Simulation summary

| compound | case | functional | remark | screening function Φ(R = 0.125 Å) | screening function Φ(R = 0.15 Å) | screening function Φ(R = 0.2 Å) | screening function Φ(R = 0.25 Å) | screening function Φ(R = 0.3 Å) | screening function Φ(R = 0.35 Å) |
|---|---|---|---|---|---|---|---|---|---|
| an isolated pair of neutral F and Mn atoms | lowest electronic state found, the interaction energy over the bare nuclei's repulsion | scalar-relativistic r2SCAN | not checked against measurements | 0.423 | 0.368 | 0.279 | 0.216 | 0.173 | 0.141 |